- HfMoS3Te (space group No. 156), P = 0.5 GPa: rVV10 (remark: without LO-TO splitting) top zone-centre optical mode 408 cm-1
- titanium zinc indium nitride Ti4ZnInN2 (space group No. 187): r²SCAN (remark: without LO-TO splitting) top zone-centre optical mode 592 cm-1